Within DFT-PBEsol, Ag3 K1 Rb2 Sb2 in R-3m (remark: without LO-TO splitting) is found to have a maximum zone-center phonon frequency (no LO-TO splitting) of 202 cm-1.
Ag3 As2 O8 Sc1 in C2/m (under biaxial strain of +2.4% in the (100) plane, other dimensions fixed) was studied in DFT-HSE06, where its CBM effective mass equals 0.39 m₀.
Within HSE06+BSE, Bi2 O6 Sn1 Zr1 in R3 is found to have a RI at 589 nm (incl. excitons) of 2.874.
Co1 Fe14 Pd1 in I4/mmm was studied in DFT-r2SCAN, where its magnetic moment equals 2.45 μB per atom.